rhombohedral Mg2TiSnO6 [R3] by PBEsol -> hole effective mass (harmonic mean over directions) 1.619 m_0, polycrystalline shear modulus in the Voigt-Reuss-Hill approximation 79.31 GPa, Young's modulus E in the Hill approximation 203.8 GPa, elastic constant C11 296.3 GPa, elastic constant C12 131.1 GPa, elastic constant C13 86.35 GPa
tetragonal SrLiN [I4mm] by SCAN -> hole effective mass (harmonic mean over directions) 0.771 m_0
monoclinic LaHTeSe [Pm] by rVV10 (remark: doubtful) -> hole effective mass (harmonic mean over directions) 0.558 m_0
cubic LiHfPtTl [F-43m] by WC -> hole effective mass (harmonic mean over directions) 0.502 m_0
RbLiGa2S4 [I-4] by GAM (remark: doubtful) -> hole effective mass (harmonic mean over directions) 3.170 m_0
trigonal CsK2Br3 [P-3m1] by r2SCAN -> hole effective mass (harmonic mean over directions) 1.609 m_0
AgZnVS2O2 [C2] by PBEsol+U -> hole effective mass (harmonic mean over directions) 0.736 m_0, enthalpy of mixing ΔH_mix from the I-4 end members AgZnVO4 and AgZnVS4 -7.852 meV per atom
CsYSeTe [R3m] by MS-B86bl -> hole effective mass (harmonic mean over directions) 0.450 m_0
monoclinic BiSb3In4O12 [Pm] by PBEsol -> hole effective mass (harmonic mean over directions) 2.023 m_0, polycrystalline shear modulus in the Voigt-Reuss-Hill approximation 55.32 GPa, Young's modulus E in the Hill approximation 145.2 GPa, max. Γ phonon freq. (computed cell) 563.1 cm⁻¹, enthalpy of mixing ΔH_mix from the Pnma end members BiInO3 and SbInO3 2.845 meV per atom, VRH Poisson's ratio 0.312
Li2CaOSe [P4/mmm] by r2SCAN -> hole effective mass (harmonic mean over directions) 0.711 m_0
LiSrSb [P63/mmc] by AM05 -> hole effective mass (harmonic mean over directions) 0.191 m_0
trigonal ZrGeC2 [P3m1] by GLLB-SC -> hole effective mass (harmonic mean over directions) 1.314 m_0
orthorhombic K2Na2HfTe4 [C222] by PBEsol -> hole effective mass (harmonic mean over directions) 0.834 m_0
tetragonal SrAg2Se2 [I4/mmm] by PBEsol (remark: doubtful) -> hole effective mass (harmonic mean over directions) 0.820 m_0
tetragonal In4C2SSe [I-4] by LDA -> hole effective mass (harmonic mean over directions) 0.145 m_0
monoclinic HfTi2O6 [Cm] by r2SCAN -> hole effective mass (harmonic mean over directions) 1.601 m_0
orthorhombic LiZrNO [Pmmn] by TASK (remark: doubtful) -> hole effective mass (harmonic mean over directions) 0.444 m_0
Sc4SeS3Cl4 [Fmm2] by rVV10 (remark: doubtful) -> hole effective mass (harmonic mean over directions) 0.622 m_0
orthorhombic Ba2SrS3 [Immm] by r2SCAN -> hole effective mass (harmonic mean over directions) 0.613 m_0
orthorhombic CaCd3O4 [Pmmm] by HSE06 (remark: doubtful) -> hole effective mass (harmonic mean over directions) 0.735 m_0
LiLa2CuO2S2 [P-4m2] by AM05 -> hole effective mass (harmonic mean over directions) 0.772 m_0
monoclinic LiTa2NbO8 [Cm] by PBEsol (remark: doubtful) -> hole effective mass (harmonic mean over directions) 3.692 m_0
orthorhombic AgCd2GaO4 [Pmn21] by HISS (remark: doubtful) -> hole effective mass (harmonic mean over directions) 3.552 m_0
KCaI2Br [Cmcm] by vdW-DF-C09 -> hole effective mass (harmonic mean over directions) 0.956 m_0, max. Γ phonon freq. (computed cell) 211.3 cm⁻¹, enthalpy of mixing ΔH_mix from the Cmcm end members KCaBr3 and KCaI3 -3.182 meV per atom
rhombohedral Mg3Zn4S7 [R3m] by PBEsol -> hole effective mass (harmonic mean over directions) 0.550 m_0, polycrystalline shear modulus in the Voigt-Reuss-Hill approximation 24.95 GPa, Young's modulus E in the Hill approximation 66.73 GPa, elastic constant C11 110.3 GPa, elastic constant C12 49.71 GPa
rhombohedral RbNaLiAs [R3m] by r2SCAN (remark: doubtful: the gap is so narrow that the bands may be inverted) -> hole effective mass (harmonic mean over directions) 0.673 m_0
orthorhombic K2Li2TeSe [Pmc21] by WC -> hole effective mass (harmonic mean over directions) 0.656 m_0
tetragonal InGe2NbO8 [I-4m2] by mBJ (remark: doubtful) -> hole effective mass (harmonic mean over directions) 1.317 m_0
tetragonal Fr2LuAgI5Br [I4mm] by PBEsol -> hole effective mass (harmonic mean over directions) 0.503 m_0, max. Γ phonon freq. (computed cell) 161.3 cm⁻¹, enthalpy of mixing ΔH_mix from the Fm-3m end members Fr2LuAgBr6 and Fr2LuAgI6 3.314 meV per atom
TaTe2H [R3m] by MS-PBEl (remark: doubtful) -> hole effective mass (harmonic mean over directions) 0.401 m_0
monoclinic Sr2K3TlO4 [Cm] by r²SCAN+D3(BJ) (remark: doubtful) -> hole effective mass (harmonic mean over directions) 2.414 m_0
tetragonal barium molybdate [I41/amd] by r2SCAN (remark: doubtful) -> hole effective mass (harmonic mean over directions) 2.715 m_0